Calculated properties

DFT-PBEsol run on Bi4Mg4CaBa [Cmme] finished: E_form = -0.54 eV/atom